DFT results

| Compound | Symmetry | Functional | Result |
|---|---|---|---|
| tetragonal C24H20BNa | I-42m, no. 121 | HSE06 hybrid DFT | computed E_g^dir 4.83 eV; bandgap calculated with spin–orbit coupling (SOC) 4.71 eV |
| HfPt4Al3 | R-3m | r2SCAN meta-GGA | real part of the dielectric function at 633 nm -9.6; imaginary part of the relative permittivity at 633 nm 17 |
| tetragonal GaCuPt2Y | I-4m2, no. 119 | r2SCAN meta-GGA | average Y Bader charge 1.86 e; average Pt Bader charge -1.31 e; average Cu Bader charge 0.15 e; average Ga Bader charge 0.60 e |
| tetragonal Pa2Sr2O5Se2 | I4/mmm, no. 139 | r2SCAN shifted to the HSE06 gap | direct-transition absorption onset at α = 1 × 10⁴ cm⁻¹ 3.50 eV; computed energy difference ΔE (absorption onset minus band gap) 0.43 eV; direct-transition absorption onset at α = 10 × 10⁴ cm⁻¹ 3.61 eV; α_dir(589 nm) 0.00 per μm; ideal PCE at 0.5 μm absorber thickness (direct transitions only) 1.8 % |
| tetragonal CrCoNiO4 | P4122, no. 91 | r2SCAN+U | elastic tensor component C11 307 GPa; elastic tensor component C12 129 GPa; elastic tensor component C13 178 GPa; elastic tensor component C33 265 GPa; elastic tensor component C44 90.1 GPa; elastic tensor component C66 19.0 GPa |
| orthorhombic V2CaBaO7 | Pnma, no. 62 | r2SCAN meta-GGA | energy above hull (E_hull) 0.0 meV atom⁻¹; cohesive energy per atom 6.06 eV atom⁻¹; volumetric mass density 3.91 g cm⁻³ |
| Ba2PaAmO6 | R-3m | r2SCAN meta-GGA | conduction-band effective mass parallel to the ab plane 8.6 m0; electron m* (∥ c) 29 m0 |
| tetragonal NiCoYP2 | I-4m2, no. 119 | r2SCAN meta-GGA | largest sphere-integrated spin magnetic moment 1.09 μ_B |
| monoclinic ZrBr2Cl6 | C2/c, no. 15 | r2SCAN+rVV10 | principal EFG component V_zz at the Zr site 4.66 ×10²¹ V/m²; EFG asymmetry (Zr) 0.90; unsigned quadrupole coupling constant (QCC) of Zr 19.8 MHz; maximum zirconium nuclear quadrupole resonance (NQR) frequency 5.34 MHz; principal EFG component V_zz at the Br site 130 ×10²¹ V/m²; EFG asymmetry (Br) 0.02 |
| monoclinic Co2Na7RbO6 | C2/m, no. 12 | r2SCAN shifted to the HSE06 gap | computed energy difference ΔE (absorption onset minus band gap) 0.42 eV; direct-transition absorption onset at α = 10 × 10⁴ cm⁻¹ 3.79 eV; α_dir(589 nm) 0.00 per μm; ideal PCE at 0.5 μm absorber thickness (direct transitions only) 4.0 % |
| rhombohedral Mg3YCs2F12 | R-3m, no. 166 | r2SCAN meta-GGA | Mg–F nearest-neighbor distance 1.96 Å; Y–F nearest-neighbor distance 2.17 Å; Cs–F nearest-neighbor distance 3.23 Å |
| Na2HPO3·5H2O | Pmn21 | r2SCAN+rVV10 shifted to the HSE06 gap | direct-transition absorption onset at α = 1 × 10⁴ cm⁻¹ 7.91 eV; computed energy difference ΔE (absorption onset minus band gap) 0.73 eV; direct-transition absorption onset at α = 10 × 10⁴ cm⁻¹ 8.22 eV; α_dir(589 nm) 0.00 per μm; ideal PCE at 0.5 μm absorber thickness (direct transitions only) 0.0 % |
| CrTiVSe4 | Cm | r2SCAN meta-GGA | volume 19.9 Å^3/atom |
| rhombohedral ScK2CsCl6 | R3, no. 146 | r2SCAN+rVV10 shifted to the HSE06 gap | real part of the refractive index at 589 nm with the electric field perpendicular to c 1.63; index of refraction for c-polarized light (589 nm) 1.62 |
| orthorhombic CuNi3Ge | Cmcm, no. 63 | r2SCAN meta-GGA | R at λ = 450 nm 50 %; R at λ = 550 nm 56 %; R at λ = 633 nm 58 %; R at λ = 650 nm 58 % |
| LiSr2PuO6 | P21/c | r2SCAN meta-GGA | computed E_g^dir 2.19 eV; bandgap calculated with spin–orbit coupling (SOC) 1.52 eV |